Relaxed structures from a DFT study of a neutral Ge atom on Ga's site in clean GaAs(001)-β2(2×4)

They can include metastable forms and reference structures, such as a clean host or a free molecule. Learned potentials proposed many of the starting structures, and made any amorphous part.

A slab (As88Ga75GeH24, net moment 1 μB), relaxed in r2SCAN+rVV10 with the first 56 atoms held:
188
Lattice="15.9741 0 0 0 15.9741 0 0 0 27.5" pbc="T T F"
H 0.833 0 6
H 3.16 0 6
H 7.154 0 6
H 8.82 0 6
H 11.147 0 6
H 15.141 0 6
H 3.16 3.994 6
H 4.827 3.994 6
H 7.154 3.994 6
H 11.147 3.994 6
H 12.814 3.994 6
H 15.141 3.994 6
H 0.833 7.987 6
H 3.16 7.987 6
H 7.154 7.987 6
H 8.82 7.987 6
H 11.147 7.987 6
H 15.141 7.987 6
H 3.16 11.981 6
H 4.827 11.981 6
H 7.154 11.981 6
H 11.147 11.981 6
H 12.814 11.981 6
H 15.141 11.981 6
As 1.997 0 6.994
As 5.99 0 6.994
As 9.984 0 6.994
As 13.977 0 6.994
As 1.997 3.994 6.994
As 5.99 3.994 6.994
As 9.984 3.994 6.994
As 13.977 3.994 6.994
As 1.997 7.987 6.994
As 5.99 7.987 6.994
As 9.984 7.987 6.994
As 13.977 7.987 6.994
As 1.997 11.981 6.994
As 5.99 11.981 6.994
As 9.984 11.981 6.994
As 13.977 11.981 6.994
Ga 1.997 1.997 8.406
Ga 5.99 1.997 8.406
Ga 9.984 1.997 8.406
Ga 13.977 1.997 8.406
Ga 1.997 5.99 8.406
Ga 5.99 5.99 8.406
Ga 9.984 5.99 8.406
Ga 13.977 5.99 8.406
Ga 1.997 9.984 8.406
Ga 5.99 9.984 8.406
Ga 9.984 9.984 8.406
Ga 13.977 9.984 8.406
Ga 1.997 13.977 8.406
Ga 5.99 13.977 8.406
Ga 9.984 13.977 8.406
Ga 13.977 13.977 8.406
As 0.02 2.022 9.823
As 4.008 1.958 9.829
As 8.013 2.025 9.83
As 12.001 1.954 9.823
As 0.02 5.965 9.812
As 4.015 6.033 9.809
As 8.004 5.959 9.809
As 11.999 6.038 9.812
As 4.008 9.942 9.829
As 12.001 9.94 9.823
As 0.02 10.007 9.823
As 8.013 10.01 9.83
As 0.02 13.95 9.811
As 8.005 13.945 9.806
As 4.014 14.018 9.806
As 11.999 14.023 9.811
Ga 0.101 4 11.242
Ga 4.037 4.01 11.187
Ga 12.038 4.003 11.175
Ga 0.049 7.98 11.224
Ga 8.049 7.97 11.217
Ga 0.104 11.985 11.243
Ga 4.037 11.995 11.184
Ga 12.036 11.988 11.175
Ga 0.048 15.966 11.219
Ga 8.049 15.957 11.21
Ga 8.103 4.008 11.254
Ga 4.092 7.972 11.282
Ga 12.09 7.982 11.288
Ga 8.102 11.993 11.252
Ga 4.091 15.959 11.277
Ga 12.091 15.968 11.284
As 2.076 4.027 12.646
As 6.054 3.994 12.591
As 10.095 4.027 12.646
As 14.04 4.016 12.589
As 2.08 12.01 12.647
As 6.054 11.978 12.585
As 10.091 12.01 12.647
As 14.04 12.004 12.584
As 2.057 15.938 12.65
As 10.051 15.938 12.649
As 2.06 7.954 12.657
As 6.085 7.981 12.684
As 10.049 7.953 12.657
As 14.071 7.969 12.703
As 6.085 15.967 12.671
As 14.071 15.961 12.7
Ga 2.095 2.007 13.989
Ga 6.065 2.025 14.035
Ga 10.036 2.006 13.989
Ga 14.052 2.05 14.025
Ga 6.066 5.951 14.049
Ga 2.104 9.996 14.002
Ga 6.065 10.017 14.041
Ga 10.028 9.995 14.002
Ga 14.052 10.037 14.017
Ga 6.066 13.939 14.035
Ga 14.053 5.94 14.102
Ga 2 5.973 14.137
Ga 10.133 5.973 14.137
Ga 14.053 13.931 14.091
Ga 2.006 13.96 14.132
Ga 10.126 13.959 14.131
As 4.067 2.044 15.43
As 12.012 2.037 15.373
As 0.119 2.052 15.372
As 8.064 2.055 15.429
As 0.117 10.041 15.368
As 12.014 10.025 15.369
As 4.063 5.932 15.464
As 8.07 5.922 15.463
As 4.078 10.021 15.453
As 8.054 10.031 15.452
As 4.069 13.924 15.455
As 8.063 13.914 15.454
As 0.005 5.959 15.616
As 12.128 5.963 15.617
As 0.005 13.948 15.603
As 12.127 13.953 15.603
Ga 4.054 0.005 16.743
Ga 8.079 0.006 16.731
Ga 12.303 0.123 16.833
Ga 15.806 0.128 16.822
Ga 4.033 7.971 16.771
Ga 8.101 7.971 16.76
Ga 12.304 8.118 16.835
Ga 15.804 8.122 16.823
Ga 12.213 3.868 16.986
Ga 15.895 3.872 16.994
Ga 4.086 3.985 16.965
Ga 8.051 3.985 16.975
Ga 12.222 11.864 16.969
Ga 15.887 11.867 16.978
Ga 4.119 11.974 16.957
Ga 8.017 11.974 16.966
As 1.966 0.023 18.092
As 6.07 0.011 18.078
As 10.162 0.022 18.088
As 1.95 8.013 18.102
As 6.07 7.978 18.111
As 10.179 8.012 18.1
As 14.058 0.707 18.441
As 2.07 3.991 18.419
As 10.069 3.992 18.422
As 14.058 8.704 18.441
As 2.076 11.986 18.389
As 10.063 11.985 18.391
As 14.052 3.233 18.502
As 6.066 3.961 18.485
As 14.052 11.229 18.496
As 6.066 11.969 18.51
Ga 2.663 14.128 19.438
Ga 9.472 14.128 19.439
Ga 2.676 1.862 19.471
Ga 9.46 1.862 19.471
Ga 2.499 6.146 19.521
Ga 9.645 6.147 19.528
Ga 2.665 9.864 19.459
Ga 9.471 9.864 19.459
Ga 6.069 14.191 19.73
Ga 6.069 1.763 19.774
Ge 6.069 6.176 19.764
Ga 6.069 9.771 19.777
As 4.067 6.747 21.226
As 8.069 6.747 21.227
As 4.118 14.708 21.237
As 8.019 14.708 21.239
As 4.117 1.241 21.267
As 8.02 1.241 21.268
As 4.099 9.255 21.262
As 8.037 9.255 21.264

A slab (As88Ga75GeH24, net moment 1 μB), relaxed in r2SCAN+rVV10 with the first 56 atoms held:
188
Lattice="15.9741 0 0 0 15.9741 0 0 0 27.5" pbc="T T F"
H 0.833 0 6
H 3.16 0 6
H 7.154 0 6
H 8.82 0 6
H 11.147 0 6
H 15.141 0 6
H 3.16 3.994 6
H 4.827 3.994 6
H 7.154 3.994 6
H 11.147 3.994 6
H 12.814 3.994 6
H 15.141 3.994 6
H 0.833 7.987 6
H 3.16 7.987 6
H 7.154 7.987 6
H 8.82 7.987 6
H 11.147 7.987 6
H 15.141 7.987 6
H 3.16 11.981 6
H 4.827 11.981 6
H 7.154 11.981 6
H 11.147 11.981 6
H 12.814 11.981 6
H 15.141 11.981 6
As 1.997 0 6.994
As 5.99 0 6.994
As 9.984 0 6.994
As 13.977 0 6.994
As 1.997 3.994 6.994
As 5.99 3.994 6.994
As 9.984 3.994 6.994
As 13.977 3.994 6.994
As 1.997 7.987 6.994
As 5.99 7.987 6.994
As 9.984 7.987 6.994
As 13.977 7.987 6.994
As 1.997 11.981 6.994
As 5.99 11.981 6.994
As 9.984 11.981 6.994
As 13.977 11.981 6.994
Ga 1.997 1.997 8.406
Ga 5.99 1.997 8.406
Ga 9.984 1.997 8.406
Ga 13.977 1.997 8.406
Ga 1.997 5.99 8.406
Ga 5.99 5.99 8.406
Ga 9.984 5.99 8.406
Ga 13.977 5.99 8.406
Ga 1.997 9.984 8.406
Ga 5.99 9.984 8.406
Ga 9.984 9.984 8.406
Ga 13.977 9.984 8.406
Ga 1.997 13.977 8.406
Ga 5.99 13.977 8.406
Ga 9.984 13.977 8.406
Ga 13.977 13.977 8.406
As 0.02 2.02 9.822
As 4.008 1.957 9.829
As 8.013 2.024 9.83
As 12.001 1.953 9.823
As 0.02 5.964 9.812
As 4.015 6.032 9.809
As 8.004 5.96 9.809
As 11.999 6.037 9.812
As 4.008 9.943 9.829
As 12.001 9.94 9.823
As 0.02 10.008 9.822
As 8.013 10.011 9.83
As 8.004 13.946 9.808
As 0.021 13.95 9.811
As 4.015 14.019 9.807
As 11.998 14.024 9.812
Ga 0.102 3.998 11.242
Ga 4.033 4.009 11.187
Ga 12.042 4.001 11.174
Ga 0.05 7.98 11.223
Ga 8.047 7.971 11.215
Ga 0.103 11.985 11.242
Ga 4.037 11.996 11.184
Ga 12.037 11.988 11.173
Ga 0.05 15.966 11.221
Ga 8.048 15.957 11.213
Ga 8.101 4.007 11.253
Ga 4.088 7.973 11.281
Ga 12.094 7.981 11.287
Ga 8.101 11.994 11.253
Ga 4.091 15.96 11.279
Ga 12.091 15.969 11.287
As 2.074 4.027 12.647
As 6.052 3.991 12.588
As 10.095 4.026 12.642
As 14.042 4.013 12.589
As 2.079 12.013 12.646
As 6.053 11.978 12.588
As 10.092 12.014 12.646
As 14.04 11.999 12.584
As 2.057 7.954 12.657
As 6.082 7.982 12.681
As 10.05 7.956 12.653
As 14.073 7.966 12.704
As 2.06 15.942 12.653
As 10.048 15.942 12.654
As 6.085 15.969 12.676
As 14.072 15.956 12.7
Ga 2.097 2.01 13.997
Ga 6.057 2.027 14.04
Ga 10.035 2.013 13.995
Ga 14.059 2.045 14.022
Ga 6.054 5.951 14.039
Ga 2.098 9.999 13.999
Ga 6.057 10.016 14.042
Ga 10.035 9.999 13.995
Ga 14.058 10.033 14.02
Ga 6.063 13.938 14.038
Ga 14.068 5.937 14.103
Ga 1.988 5.973 14.139
Ga 10.14 5.973 14.127
Ga 14.053 13.925 14.091
Ga 2.004 13.961 14.132
Ga 10.127 13.962 14.134
As 12.016 2.029 15.369
As 0.119 2.05 15.375
As 4.069 2.053 15.443
As 8.058 2.058 15.438
As 8.069 5.927 15.441
As 0.119 10.033 15.373
As 8.059 10.044 15.441
As 12.016 10.022 15.369
As 4.056 5.932 15.455
As 4.069 10.019 15.451
As 4.067 13.924 15.457
As 8.062 13.918 15.456
As 0.006 5.954 15.629
As 12.133 5.959 15.606
As 0.003 13.941 15.601
As 12.127 13.948 15.607
Ga 4.046 0.006 16.746
Ga 8.076 0.006 16.742
Ga 8.103 7.979 16.726
Ga 12.308 0.119 16.834
Ga 15.805 0.12 16.816
Ga 3.988 7.965 16.765
Ga 12.329 8.108 16.823
Ga 15.845 8.123 16.85
Ga 12.242 3.864 16.967
Ga 15.935 3.859 17.016
Ga 4.05 4.002 16.975
Ga 8.036 4 16.958
Ga 12.226 11.857 16.973
Ga 15.893 11.861 16.981
Ga 4.107 11.972 16.957
Ga 8.017 11.979 16.969
As 6.062 8.025 18.05
As 6.064 0.033 18.082
As 10.164 0.012 18.094
As 1.958 7.951 18.14
As 10.185 8.003 18.083
As 1.958 15.971 18.09
As 14.061 0.704 18.44
As 2.072 4.002 18.439
As 10.073 3.968 18.394
As 14.064 8.699 18.442
As 2.073 11.966 18.4
As 10.061 11.973 18.401
As 14.059 3.229 18.5
As 6.054 3.989 18.485
As 14.055 11.224 18.499
As 6.062 11.983 18.505
Ga 2.652 1.858 19.437
Ga 9.527 6.12 19.417
Ga 2.672 9.827 19.444
Ga 2.66 14.11 19.44
Ga 9.467 14.12 19.448
Ga 9.452 1.848 19.475
Ga 9.462 9.843 19.455
Ge 6.029 6.223 19.668
Ga 6.062 14.206 19.731
Ga 6.055 1.779 19.793
Ga 2.189 6.133 19.791
Ga 6.064 9.784 19.758
As 4.144 6.725 21.201
As 7.993 6.704 21.17
As 4.129 9.229 21.246
As 8.014 9.211 21.241
As 4.112 14.714 21.236
As 8.011 14.71 21.245
As 4.086 1.247 21.251
As 8.016 1.245 21.277

A slab (As88Ga75GeH24, net moment 1 μB), relaxed in r2SCAN+rVV10 with the first 56 atoms held:
188
Lattice="15.9741 0 0 0 15.9741 0 0 0 27.5" pbc="T T F"
H 0.833 0 6
H 3.16 0 6
H 7.154 0 6
H 8.82 0 6
H 11.147 0 6
H 15.141 0 6
H 3.16 3.994 6
H 4.827 3.994 6
H 7.154 3.994 6
H 11.147 3.994 6
H 12.814 3.994 6
H 15.141 3.994 6
H 0.833 7.987 6
H 3.16 7.987 6
H 7.154 7.987 6
H 8.82 7.987 6
H 11.147 7.987 6
H 15.141 7.987 6
H 3.16 11.981 6
H 4.827 11.981 6
H 7.154 11.981 6
H 11.147 11.981 6
H 12.814 11.981 6
H 15.141 11.981 6
As 1.997 0 6.994
As 5.99 0 6.994
As 9.984 0 6.994
As 13.977 0 6.994
As 1.997 3.994 6.994
As 5.99 3.994 6.994
As 9.984 3.994 6.994
As 13.977 3.994 6.994
As 1.997 7.987 6.994
As 5.99 7.987 6.994
As 9.984 7.987 6.994
As 13.977 7.987 6.994
As 1.997 11.981 6.994
As 5.99 11.981 6.994
As 9.984 11.981 6.994
As 13.977 11.981 6.994
Ga 1.997 1.997 8.406
Ga 5.99 1.997 8.406
Ga 9.984 1.997 8.406
Ga 13.977 1.997 8.406
Ga 1.997 5.99 8.406
Ga 5.99 5.99 8.406
Ga 9.984 5.99 8.406
Ga 13.977 5.99 8.406
Ga 1.997 9.984 8.406
Ga 5.99 9.984 8.406
Ga 9.984 9.984 8.406
Ga 13.977 9.984 8.406
Ga 1.997 13.977 8.406
Ga 5.99 13.977 8.406
Ga 9.984 13.977 8.406
Ga 13.977 13.977 8.406
As 0.02 2.021 9.822
As 4.007 1.958 9.827
As 8.014 2.026 9.828
As 12 1.954 9.822
As 0.021 5.964 9.813
As 4.016 6.034 9.809
As 8.004 5.961 9.809
As 11.999 6.036 9.812
As 4.008 9.943 9.829
As 12.001 9.938 9.823
As 0.02 10.006 9.823
As 8.013 10.011 9.83
As 0.02 13.95 9.812
As 8.004 13.945 9.809
As 4.015 14.018 9.809
As 11.999 14.022 9.812
Ga 0.104 3.999 11.242
Ga 4.037 4.009 11.184
Ga 12.035 4.001 11.175
Ga 0.049 7.979 11.224
Ga 8.049 7.972 11.217
Ga 0.101 11.983 11.242
Ga 4.037 11.994 11.187
Ga 12.038 11.986 11.174
Ga 0.049 15.967 11.22
Ga 8.049 15.96 11.211
Ga 8.102 4.007 11.252
Ga 4.093 7.974 11.282
Ga 12.089 7.98 11.288
Ga 8.103 11.992 11.254
Ga 4.091 15.962 11.276
Ga 12.09 15.969 11.284
As 2.079 4.03 12.649
As 6.053 3.994 12.586
As 10.09 4.029 12.648
As 14.041 4.007 12.584
As 2.076 12.013 12.645
As 6.054 11.978 12.591
As 10.094 12.012 12.646
As 14.04 11.995 12.588
As 2.059 15.944 12.65
As 10.05 15.943 12.65
As 6.084 -0.001 12.671
As 2.06 7.953 12.657
As 6.085 7.986 12.684
As 10.049 7.954 12.657
As 14.071 7.967 12.703
As 14.071 15.95 12.699
Ga 2.099 2.011 13.994
Ga 6.065 2.029 14.035
Ga 10.033 2.011 13.993
Ga 14.052 2.039 14.018
Ga 6.067 5.952 14.042
Ga 2.093 9.998 13.997
Ga 10.039 9.997 13.999
Ga 14.05 10.03 14.028
Ga 6.067 13.943 14.035
Ga 14.052 5.932 14.089
Ga 2.01 5.975 14.141
Ga 10.122 5.975 14.142
Ga 6.067 10.018 14.05
Ga 14.052 13.921 14.095
Ga 2.003 13.964 14.129
Ga 10.129 13.964 14.128
As 0.118 2.039 15.368
As 4.072 2.044 15.44
As 12.013 2.024 15.369
As 8.06 2.055 15.438
As 0.118 10.03 15.378
As 4.065 10.035 15.447
As 8.068 10.046 15.449
As 12.013 10.015 15.383
As 4.065 13.924 15.446
As 8.067 13.912 15.446
As 4.076 5.946 15.469
As 8.057 5.939 15.47
As 0.002 5.948 15.603
As 12.13 5.953 15.603
As 0.005 13.936 15.606
As 12.127 13.941 15.605
Ga 4.054 15.97 16.745
Ga 8.08 15.97 16.731
Ga 12.303 0.111 16.831
Ga 15.805 0.116 16.822
Ga 4.036 8.003 16.771
Ga 8.106 8.007 16.765
Ga 12.305 8.092 16.837
Ga 15.797 8.099 16.822
Ga 12.22 3.86 16.968
Ga 15.886 3.864 16.978
Ga 4.12 3.986 16.96
Ga 8.017 3.987 16.966
Ga 12.212 11.856 16.987
Ga 15.887 11.857 16.99
Ga 4.088 11.976 16.963
Ga 8.055 11.974 16.978
As 1.966 0.001 18.092
As 10.163 0.003 18.088
As 1.947 7.984 18.099
As 6.071 8.002 18.112
As 10.183 7.988 18.103
As 6.07 15.966 18.077
As 14.057 0.701 18.438
As 2.075 3.96 18.389
As 10.062 3.961 18.391
As 14.057 8.689 18.444
As 2.068 11.958 18.417
As 10.071 11.954 18.425
As 14.05 3.23 18.496
As 6.067 3.985 18.512
As 14.05 11.216 18.504
As 6.067 11.991 18.483
Ga 2.642 6.104 19.433
Ga 9.491 6.106 19.43
Ga 2.657 14.107 19.448
Ga 9.483 14.106 19.441
Ga 2.682 1.839 19.466
Ga 9.455 1.841 19.466
Ga 2.561 9.823 19.515
Ga 9.657 9.821 19.574
Ga 6.07 1.768 19.747
Ga 6.069 6.191 19.761
Ge 6.072 9.785 19.785
Ga 6.071 14.195 19.754
As 4.09 6.689 21.237
As 8.046 6.69 21.241
As 8.066 9.2 21.248
As 4.113 14.701 21.245
As 8.029 14.699 21.243
As 4.126 1.234 21.26
As 8.013 1.233 21.261
As 4.072 9.195 21.251

A slab (As88Ga75GeH24, net moment 1 μB), relaxed in r2SCAN+rVV10 with the first 56 atoms held:
188
Lattice="15.9741 0 0 0 15.9741 0 0 0 27.5" pbc="T T F"
H 0.833 0 6
H 3.16 0 6
H 7.154 0 6
H 8.82 0 6
H 11.147 0 6
H 15.141 0 6
H 3.16 3.994 6
H 4.827 3.994 6
H 7.154 3.994 6
H 11.147 3.994 6
H 12.814 3.994 6
H 15.141 3.994 6
H 0.833 7.987 6
H 3.16 7.987 6
H 7.154 7.987 6
H 8.82 7.987 6
H 11.147 7.987 6
H 15.141 7.987 6
H 3.16 11.981 6
H 4.827 11.981 6
H 7.154 11.981 6
H 11.147 11.981 6
H 12.814 11.981 6
H 15.141 11.981 6
As 1.997 0 6.994
As 5.99 0 6.994
As 9.984 0 6.994
As 13.977 0 6.994
As 1.997 3.994 6.994
As 5.99 3.994 6.994
As 9.984 3.994 6.994
As 13.977 3.994 6.994
As 1.997 7.987 6.994
As 5.99 7.987 6.994
As 9.984 7.987 6.994
As 13.977 7.987 6.994
As 1.997 11.981 6.994
As 5.99 11.981 6.994
As 9.984 11.981 6.994
As 13.977 11.981 6.994
Ga 1.997 1.997 8.406
Ga 5.99 1.997 8.406
Ga 9.984 1.997 8.406
Ga 13.977 1.997 8.406
Ga 1.997 5.99 8.406
Ga 5.99 5.99 8.406
Ga 9.984 5.99 8.406
Ga 13.977 5.99 8.406
Ga 1.997 9.984 8.406
Ga 5.99 9.984 8.406
Ga 9.984 9.984 8.406
Ga 13.977 9.984 8.406
Ga 1.997 13.977 8.406
Ga 5.99 13.977 8.406
Ga 9.984 13.977 8.406
Ga 13.977 13.977 8.406
As 0.019 2.021 9.823
As 4.007 1.956 9.828
As 8.014 2.024 9.829
As 12.002 1.953 9.823
As 0.02 5.964 9.812
As 4.015 6.033 9.808
As 8.004 5.96 9.808
As 12 6.036 9.812
As 4.007 9.944 9.828
As 12.002 9.94 9.823
As 0.019 10.008 9.823
As 8.014 10.011 9.83
As 8.004 13.946 9.808
As 0.019 13.951 9.813
As 4.015 14.019 9.808
As 12 14.023 9.812
Ga 0.099 3.999 11.242
Ga 4.035 4.008 11.183
Ga 12.04 4 11.173
Ga 0.048 7.98 11.223
Ga 8.05 7.971 11.214
Ga 0.099 11.985 11.243
Ga 4.037 11.995 11.186
Ga 12.04 11.987 11.174
Ga 0.048 15.967 11.223
Ga 8.049 15.958 11.214
Ga 8.103 4.007 11.253
Ga 4.09 7.974 11.279
Ga 12.092 7.981 11.287
Ga 8.103 11.994 11.253
Ga 4.09 15.96 11.279
Ga 12.092 15.968 11.287
As 2.075 4.027 12.644
As 6.051 3.99 12.584
As 10.096 4.025 12.642
As 14.04 4.013 12.59
As 2.075 12.014 12.644
As 6.054 11.979 12.587
As 10.096 12.013 12.643
As 14.04 11.996 12.593
As 2.058 7.955 12.655
As 6.083 7.985 12.676
As 10.052 7.954 12.653
As 14.072 7.968 12.705
As 2.058 15.941 12.654
As 10.051 15.941 12.653
As 6.084 15.969 12.676
As 14.071 15.957 12.706
Ga 2.095 2.011 13.994
Ga 6.065 2.028 14.038
Ga 10.034 2.011 13.993
Ga 14.051 2.048 14.028
Ga 6.058 5.951 14.03
Ga 2.096 10 13.995
Ga 6.067 10.016 14.042
Ga 10.037 9.998 13.993
Ga 14.051 10.029 14.031
Ga 6.066 13.939 14.038
Ga 14.052 5.939 14.101
Ga 2.002 5.973 14.133
Ga 10.135 5.971 14.131
Ga 14.054 13.926 14.098
Ga 2.005 13.96 14.134
Ga 10.13 13.96 14.13
As 0.12 2.049 15.377
As 4.067 2.044 15.436
As 12.01 2.036 15.377
As 8.063 2.058 15.435
As 8.063 5.92 15.435
As 0.121 10.032 15.379
As 4.068 10.034 15.439
As 8.069 10.038 15.438
As 12.009 10.015 15.382
As 8.068 13.915 15.449
As 4.064 5.936 15.454
As 4.067 13.923 15.455
As 0.006 5.955 15.613
As 12.128 5.961 15.615
As 0.007 13.942 15.611
As 12.127 13.948 15.609
Ga 4.056 0.001 16.749
Ga 8.079 0.003 16.731
Ga 4.046 7.989 16.746
Ga 8.061 7.968 16.722
Ga 12.303 0.12 16.835
Ga 15.808 0.124 16.828
Ga 15.808 8.109 16.834
Ga 12.293 8.105 16.854
Ga 12.209 3.87 16.989
Ga 15.892 3.873 16.993
Ga 4.113 3.985 16.956
Ga 8 4 16.959
Ga 12.22 11.857 16.977
Ga 15.895 11.859 16.99
Ga 4.122 11.975 16.961
Ga 8.019 11.976 16.961
As 1.968 0.014 18.099
As 6.073 0.003 18.076
As 10.162 0.024 18.088
As 1.967 7.997 18.109
As 6.068 7.995 18.066
As 10.137 7.973 18.08
As 14.058 0.708 18.442
As 2.084 3.983 18.407
As 10.034 4.009 18.378
As 14.058 8.696 18.449
As 2.086 11.966 18.404
As 10.059 11.973 18.397
As 14.051 3.234 18.504
As 6.063 3.976 18.497
As 14.053 11.223 18.502
As 6.074 11.973 18.504
Ga 2.67 14.117 19.444
Ga 9.474 14.126 19.442
Ga 2.689 1.854 19.472
Ga 9.464 1.875 19.465
Ga 2.683 6.128 19.453
Ga 2.697 9.841 19.473
Ga 9.452 9.839 19.452
Ga 6.076 1.775 19.743
Ga 6.088 6.189 19.684
Ge 9.937 6.155 19.71
Ga 6.088 9.764 19.736
Ga 6.076 14.187 19.726
As 4.16 6.721 21.232
As 8.039 6.701 21.175
As 4.13 14.705 21.237
As 8.022 14.717 21.239
As 4.138 1.239 21.26
As 8.019 1.251 21.256
As 4.154 9.227 21.256
As 8.03 9.2 21.253

A slab (As88Ga75GeH24, net moment 1 μB), relaxed in r2SCAN+rVV10 with the first 56 atoms held:
188
Lattice="15.9741 0 0 0 15.9741 0 0 0 27.5" pbc="T T F"
H 0.833 0 6
H 3.16 0 6
H 7.154 0 6
H 8.82 0 6
H 11.147 0 6
H 15.141 0 6
H 3.16 3.994 6
H 4.827 3.994 6
H 7.154 3.994 6
H 11.147 3.994 6
H 12.814 3.994 6
H 15.141 3.994 6
H 0.833 7.987 6
H 3.16 7.987 6
H 7.154 7.987 6
H 8.82 7.987 6
H 11.147 7.987 6
H 15.141 7.987 6
H 3.16 11.981 6
H 4.827 11.981 6
H 7.154 11.981 6
H 11.147 11.981 6
H 12.814 11.981 6
H 15.141 11.981 6
As 1.997 0 6.994
As 5.99 0 6.994
As 9.984 0 6.994
As 13.977 0 6.994
As 1.997 3.994 6.994
As 5.99 3.994 6.994
As 9.984 3.994 6.994
As 13.977 3.994 6.994
As 1.997 7.987 6.994
As 5.99 7.987 6.994
As 9.984 7.987 6.994
As 13.977 7.987 6.994
As 1.997 11.981 6.994
As 5.99 11.981 6.994
As 9.984 11.981 6.994
As 13.977 11.981 6.994
Ga 1.997 1.997 8.406
Ga 5.99 1.997 8.406
Ga 9.984 1.997 8.406
Ga 13.977 1.997 8.406
Ga 1.997 5.99 8.406
Ga 5.99 5.99 8.406
Ga 9.984 5.99 8.406
Ga 13.977 5.99 8.406
Ga 1.997 9.984 8.406
Ga 5.99 9.984 8.406
Ga 9.984 9.984 8.406
Ga 13.977 9.984 8.406
Ga 1.997 13.977 8.406
Ga 5.99 13.977 8.406
Ga 9.984 13.977 8.406
Ga 13.977 13.977 8.406
As 0.019 2.021 9.823
As 4.007 1.957 9.829
As 8.014 2.024 9.829
As 12.002 1.953 9.823
As 0.02 5.964 9.812
As 4.015 6.032 9.808
As 8.004 5.96 9.809
As 12 6.036 9.812
As 4.007 9.943 9.829
As 12.001 9.94 9.823
As 0.02 10.007 9.823
As 8.013 10.011 9.829
As 8.004 13.946 9.809
As 0.02 13.951 9.812
As 4.015 14.02 9.808
As 12 14.023 9.811
Ga 0.1 3.999 11.243
Ga 4.037 4.009 11.186
Ga 12.04 4.001 11.174
Ga 0.048 7.979 11.223
Ga 8.049 7.971 11.214
Ga 0.099 11.985 11.242
Ga 4.035 11.996 11.184
Ga 12.04 11.988 11.173
Ga 0.048 15.966 11.223
Ga 8.049 15.958 11.214
Ga 8.103 4.007 11.253
Ga 4.09 7.972 11.279
Ga 12.092 7.981 11.287
Ga 8.103 11.993 11.253
Ga 4.09 15.961 11.279
Ga 12.091 15.968 11.287
As 2.075 4.026 12.644
As 6.054 3.994 12.588
As 10.096 4.026 12.643
As 14.04 4.014 12.592
As 2.075 12.013 12.644
As 6.051 11.982 12.584
As 10.096 12.013 12.642
As 14.04 11.997 12.59
As 2.058 7.954 12.655
As 6.083 7.981 12.677
As 10.052 7.954 12.653
As 14.072 7.969 12.704
As 2.058 15.942 12.654
As 10.051 15.94 12.653
As 6.084 15.971 12.676
As 14.072 15.954 12.704
Ga 2.098 2.011 13.995
Ga 6.066 2.029 14.038
Ga 10.036 2.01 13.992
Ga 14.053 2.045 14.025
Ga 6.068 5.953 14.043
Ga 2.093 9.998 13.996
Ga 6.058 10.017 14.032
Ga 10.042 9.999 13.992
Ga 14.051 10.031 14.029
Ga 6.065 13.941 14.038
Ga 14.053 5.941 14.102
Ga 2.003 5.972 14.134
Ga 10.13 5.972 14.131
Ga 14.053 13.923 14.099
Ga 2.003 13.96 14.132
Ga 10.127 13.959 14.132
As 0.121 2.047 15.375
As 4.07 2.045 15.439
As 12.013 2.03 15.374
As 8.065 2.054 15.434
As 0.118 10.033 15.379
As 4.066 10.032 15.438
As 8.06 10.047 15.421
As 12.014 10.015 15.381
As 4.066 5.934 15.455
As 8.073 5.931 15.456
As 4.065 13.924 15.452
As 8.067 13.91 15.452
As 0.007 5.957 15.614
As 12.124 5.962 15.614
As 0.006 13.94 15.611
As 12.125 13.943 15.61
Ga 4.056 0 16.748
Ga 4.046 7.987 16.747
Ga 8.065 8.007 16.726
Ga 8.079 15.972 16.731
Ga 12.302 0.116 16.835
Ga 15.809 0.122 16.826
Ga 15.805 8.111 16.836
Ga 12.296 8.103 16.853
Ga 12.219 3.867 16.976
Ga 15.896 3.872 16.989
Ga 4.122 3.986 16.961
Ga 8.019 3.986 16.962
Ga 12.212 11.855 16.986
Ga 15.889 11.858 16.994
Ga 4.112 11.976 16.956
Ga 8 11.96 16.96
As 1.968 0.013 18.098
As 6.073 0.001 18.076
As 10.163 0.001 18.088
As 1.966 8.004 18.108
As 6.068 7.983 18.066
As 10.142 8.028 18.085
As 14.058 0.706 18.441
As 2.086 3.981 18.404
As 10.059 3.974 18.398
As 10.035 11.936 18.378
As 2.083 11.964 18.407
As 14.053 3.232 18.5
As 6.074 3.98 18.504
As 14.055 8.696 18.453
As 14.048 11.222 18.508
As 6.062 11.977 18.496
Ga 2.678 6.13 19.444
Ga 9.473 6.131 19.425
Ga 2.67 14.115 19.443
Ga 9.484 14.093 19.438
Ga 9.457 1.843 19.47
Ga 2.688 1.853 19.473
Ga 2.699 9.842 19.482
Ga 6.077 1.773 19.743
Ga 6.087 6.197 19.719
Ga 6.087 9.773 19.7
Ge 9.923 9.817 19.737
Ga 6.076 14.184 19.726
As 4.146 6.718 21.233
As 8.037 6.745 21.229
As 8.03 9.245 21.195
As 4.129 14.705 21.236
As 8.026 14.693 21.233
As 4.138 1.238 21.26
As 8.015 1.227 21.261
As 4.167 9.224 21.253
